Simulation summary

hexagonal PbS (space group No. 186), under biaxial strain of -2% in the (0001) plane by rev-vdW-DF2 -> calculated bandgap energy 0.35 eV [observed: unstrained PbS (Fm-3m): band gap = 0.41 eV (direct)]
Sr3Bi2S6 (space group R-3m), on the lattice of Sr3Bi2Se6 by HSE06+D3 (remark: doubtful: a control may not isolate what it is meant to, or may not be quite as described) -> calculated bandgap energy 2.08 eV
hexagonal Ta2IrAl3 (space group No. 194), at 16 GPa by r2SCAN meta-GGA -> calculated bandgap energy 0.00 eV
monoclinic SnGePb4 (space group No. 8), at 4 GPa by HSE06 hybrid DFT -> calculated bandgap energy 0.00 eV
Ca3SrTa2O9 (space group P-3m1) by MS1 -> calculated bandgap energy 3.57 eV
trigonal K2GeF6, under biaxial strain of +2.4% in the (0001) plane by GW (G0W0 from PBE) -> calculated bandgap energy 10.33 eV
Co3Ru4Cu5 (space group P3m1) by rVV10 -> calculated bandgap energy 0.00 eV
cubic TaGe (space group No. 225) by TPSS -> calculated bandgap energy 0.00 eV
hexagonal W3ZrS8 (space group No. 187) by DFT-LDA -> calculated bandgap energy 0.00 eV
L21 TaCo2Al, under biaxial strain of -1% in the (001) plane by r2SCAN meta-GGA -> calculated bandgap energy 0.00 eV
rhombohedral MoFeIrGe (space group No. 160) by DFT (PBEsol) -> calculated bandgap energy 0.00 eV
36H-SiC, +4.5% [0001] uniaxial strain, lateral dimensions fixed by HSE06 hybrid DFT -> calculated bandgap energy 2.57 eV [observed: unstrained SiC (phase not stated): band gap = 3.0 eV (indirect)]